We ran r2SCAN+U on CaLa2VO6 (R-3) and found that its ∂E_g/∂p is 2.5 meV/GPa, its theoretical volume deformation potential of the band gap a_V is -0.34 eV, its theoretical direct-gap volume deformation potential a_V is -0.75 eV, its log-log slope of magnetic moment versus volume is 0.28 and its bulk modulus of elasticity is 137 GPa.
When CaMg2Pt2 (P4/mbm) is calculated with r²SCAN, the G is 37.8 GPa, the modulus of elasticity is 100 GPa, the ν is 0.33, the crystal density is 8.76 g/cm³, the bulk modulus of elasticity is 97.0 GPa and the A^U is 1.2.
When LiNbO2F2 (P21/c) is calculated with r²SCAN, the Nb quadrupolar coupling constant C_Q (absolute value) is 39.5 MHz and the highest nuclear quadrupole resonance frequency of niobium is 6.42 MHz.
When Sc5PSe5 (C2/m) is calculated with r²SCAN, the density of states at the Fermi energy is 0.34 per eV per atom.
When Pt9AgZn2 (P4/mmm) is calculated with r²SCAN, the average Bader charge of Pt is -0.22 e, the average Bader charge of Ag is 0.35 e and the average Bader charge of Zn is 0.83 e.
When AlCr5S8 (F-43m) is calculated with r²SCAN, the average Bader charge of Al is 2.33 e, the average Bader charge of Cr is 1.34 e and the average Bader charge of S is -1.13 e.
When K2NaScBr6 (P21/c) is calculated with r2SCAN+rVV10, the volume is 30.4 Å³ per atom.
When TaV2O6 (P1) is calculated with HSE06, the theoretical minimum direct energy gap is 2.53 eV and the theoretical energy gap including spin-orbit interaction is 2.48 eV.